{"formula": "gamma-cesium lead iodide", "case": "-0.5% biaxial strain in the (001) plane", "xc": "PBEsol+D3", "calculated energy gap [eV]": 2.51}
{"formula": "NaCd₂GaSe₃S", "sg": "Cm", "xc": "HSE06 hybrid DFT", "calculated energy gap [eV]": 2.19}
{"formula": "NbAu₄", "sg": "C2/m", "xc": "r2SCAN meta-GGA", "calculated energy gap [eV]": 0.00}
{"formula": "Fe2As2O7", "sg": "C2/m", "xc": "HSE06 hybrid DFT", "remark": "doubtful: it relaxed to a cell whose proportions differ from the given one's by over 8%", "calculated energy gap [eV]": 2.08}
{"formula": "MoGa", "sg": "Cmcm", "xc": "HSE12", "calculated energy gap [eV]": 0.00}
{"formula": "Sn₂C", "sg": "I4̄m2", "xc": "HSE06 hybrid DFT", "calculated energy gap [eV]": 0.00}
{"formula": "carbon disulfide (CS₂)", "sg": "Cmce", "case": "at 1.5 GPa", "xc": "B3PW91", "calculated energy gap [eV]": 3.98}
{"formula": "Hf3GeSn2", "sg": "P3m1", "case": "on the lattice of Pb3GeSn2", "xc": "HSE06 hybrid DFT", "calculated energy gap [eV]": 0.00}
{"formula": "Al₂BAs₃", "sg": "I4̄m2", "case": "+0.75% biaxial strain in the (001) plane", "xc": "HSE06 hybrid DFT", "calculated energy gap [eV]": 1.56}
{"formula": "Ru3PtAl4", "sg": "Pmmm", "case": "on the lattice of Ru3NiAl4", "xc": "HSE06 hybrid DFT", "calculated energy gap [eV]": 0.00}
{"formula": "Ir₆Zn₃ZrAl₂", "sg": "Immm", "case": "+1.5% biaxial strain in the (100) plane, other dimensions held", "xc": "OFR2", "calculated energy gap [eV]": 0.00}
{"formula": "cadmium selenide (CdSe)", "sg": "P6₂22", "xc": "r2SCAN meta-GGA", "calculated energy gap [eV]": 0.49, "measured": "CdSe (phase not stated): band gap 1.7 eV (n-type electrode)"}